Calculated properties

Q: What does r2SCAN+U give for NaO3 [Imm2]?
A: The largest longitudinal piezoelectric strain coefficient is 20.5 pC/N, the largest longitudinal piezoelectric stress coefficient is 0.45 C/m², the largest transverse coefficient e31,f of a clamped film is 0.50 C/m², the hydrostatic piezoelectric coefficient is 4.2 pC/N, the least principal strain coefficient in a field along the polar axis is -12.5 pC/N and the largest piezoelectric shear coefficient is 30.4 pC/N.

Task: estimate the r2SCAN result for Ca2Ga3Ge [P3m1].
Answer: width of the hyperbolic range of photon energy 0.08 eV, chroma C* 7, lightness L* 71.4, redness a* 6, yellowness b* -2 and least plasma energy over polarisations 1.86 eV

Task: estimate the r2SCAN+rVV10 result for the (100) surface plane of CdMg2S3 [Cmc21, no. 36].
Answer: surface energy 0.66 J/m²

Task: estimate the HSE06 result for CdBaAsF [P4/nmm, no. 129].
Answer: calculated least direct gap 1.65 eV